{"formula": "triclinic ordered Hf0.875Zr0.125O2", "sg": "P1", "case": "p-type conduction", "xc": "HSE06 + spin-orbit coupling", "thermoelectric power at 600 K and a carrier density of 1e+18 cm⁻³ [μV/K]": 753, "thermoelectric power at 600 K and a carrier density of 1e+19 cm⁻³ [μV/K]": 555, "thermoelectric power at 600 K and a carrier density of 1e+20 cm⁻³ [μV/K]": 360, "thermoelectric power at 600 K and a carrier density of 1e+21 cm⁻³ [μV/K]": 180}
{"formula": "cubic Rb-Sr-Sn compound Rb10SrSn12", "sg": "I-43m", "xc": "r²SCAN", "one-dimensional r.m.s. amplitude of vibration of rubidium atoms at 0 K [Å]": 0.061, "one-dimensional r.m.s. amplitude of vibration of strontium atoms at 0 K [Å]": 0.043, "one-dimensional r.m.s. amplitude of vibration of tin atoms at 0 K [Å]": 0.046}
{"formula": "monoclinic lanthanum aluminum telluride (LaAlTe3)", "sg": "C2/m", "xc": "r²SCAN+rVV10", "one-dimensional r.m.s. amplitude of vibration of lanthanum atoms at 298 K [Å]": 0.113, "one-dimensional r.m.s. amplitude of vibration of aluminum atoms at 298 K [Å]": 0.120, "one-dimensional r.m.s. amplitude of vibration of tellurium atoms at 298 K [Å]": 0.120}
{"formula": "orthorhombic GeO", "sg": "Imm2", "xc": "r²SCAN+rVV10 and r²SCAN", "effective LO phonon energy ħω_LO [meV]": 64}
{"formula": "orthorhombic barium manganese arsenide (Ba2MnAs2)", "sg": "Ibam", "xc": "r²SCAN+rVV10", "V/N [Å³/atom]": 30.5}
{"formula": "tetragonal aluminum telluride (Al2Te5)", "sg": "I4/m", "case": "electrons in the conduction band", "xc": "HSE06 + spin-orbit coupling", "thermoelectric power at 600 K and a carrier density of 1e+18 cm⁻³ [μV/K]": -577, "thermoelectric power at 600 K and a carrier density of 1e+19 cm⁻³ [μV/K]": -384, "thermoelectric power at 600 K and a carrier density of 1e+20 cm⁻³ [μV/K]": -219, "thermoelectric power at 600 K and a carrier density of 1e+21 cm⁻³ [μV/K]": -106}
{"formula": "orthorhombic lanthanum silver indium sulfide (La2AgInS5)", "sg": "Cmc21", "xc": "r²SCAN", "remark": "signs depend on the cell's orientation", "piezoelectric constant e15 [C/m2]": 0.20, "piezoelectric constant e24 [C/m2]": -0.41, "piezoelectric constant e31 [C/m2]": 0.22, "piezoelectric constant e32 [C/m2]": 0.21, "piezoelectric constant e33 [C/m2]": -0.71}
{"formula": "monoclinic Ge3SeS2", "sg": "P21/m", "xc": "r²SCAN+rVV10 and r²SCAN", "frequency of the most intense IR-active phonon [cm^-1]": 224, "maximum IR mode intensity [km/mol]": 666, "IR intensity summed over all modes [km/mol]": 3107, "largest ω_LO among the polar modes [cm^-1]": 317}
{"formula": "orthorhombic barium magnesium phosphide (Ba2MgP2)", "sg": "Ibam", "xc": "r²SCAN+rVV10", "specific heat c_v at 298 K [J/(g K)]": 0.324}
{"formula": "double perovskite Ba2YBiO6", "sg": "Fm-3m", "xc": "r²SCAN", "⟨ε_∞⟩": 4.31}
{"formula": "monoclinic Ga2Se2S", "sg": "Cc", "xc": "HSE", "optical dielectric constant": 5.96, "n": 2.44, "birefringence": 0.100, "below-bandgap Fresnel reflectance": 0.176, "electronic polarisability [Å³ per formula unit]": 18.2}
{"formula": "SrSnSiS4", "sg": "P21/m", "case": "holes", "xc": "HSE06 + spin-orbit coupling", "thermoelectric power at room temperature and a carrier density of 1e+18 cm⁻³ [μV/K]": 530, "thermoelectric power at room temperature and a carrier density of 1e+19 cm⁻³ [μV/K]": 334, "thermoelectric power at room temperature and a carrier density of 1e+20 cm⁻³ [μV/K]": 160, "thermoelectric power at room temperature and a carrier density of 1e+21 cm⁻³ [μV/K]": 68}
{"formula": "orthorhombic scandium hafnium sulfide (Sc2HfS5)", "sg": "Cmcm", "case": "electrons in the conduction band", "xc": "HSE06 + spin-orbit coupling", "max. power factor/τ (T = 300 K) [×10¹⁰ W/(m K² s)]": 9.0, "max. power factor/τ (T = 600 K) [×10¹⁰ W/(m K² s)]": 26, "max. power factor/τ (T = 900 K) [×10¹⁰ W/(m K² s)]": 40}
{"formula": "hexagonal Th-Ga compound ThGa2", "sg": "P6/mmm", "case": "electrons in the conduction band", "xc": "r²SCAN + spin-orbit coupling", "remark": "The undoped crystal's own electrons and holes change the coefficient by 10 μV/K or more up to 10²¹ per cm³ at 300 K, up to 10²¹ at 600 K and up to 10²¹ at 900 K, and the second set's often at heavier doping and lower temperature too. Those values hang on the overlap, and on giving electrons and holes the same relaxation time. r2SCAN can close a real gap", "thermoelectric power at 600 K and a carrier density of 1e+18 cm⁻³ [μV/K]": -55, "thermoelectric power at 600 K and a carrier density of 1e+19 cm⁻³ [μV/K]": -55, "thermoelectric power at 600 K and a carrier density of 1e+20 cm⁻³ [μV/K]": -56, "thermoelectric power at 600 K and a carrier density of 1e+21 cm⁻³ [μV/K]": -52}
{"formula": "ZnInAsSe", "sg": "R3m", "xc": "r²SCAN and r²SCAN+rVV10", "optical dielectric constant": 9.00, "ionic permittivity": 3.36, "n": 3.00, "birefringence": 0.092, "below-bandgap Fresnel reflectance": 0.250, "electronic polarisability [Å³ per formula unit]": 17.7}
{"formula": "Li3BO3", "sg": "P21/c", "case": "at 600 K", "xc": "r²SCAN", "lattice thermal conductivity along the a axis within a single 100 nm grain [W/m·K]": 3.5, "lattice thermal conductivity κ_L of an individual 100 nm crystallite along the b axis [W/m·K]": 2.9, "lattice thermal conductivity along the c axis within a single 100 nm grain [W/m·K]": 3.6}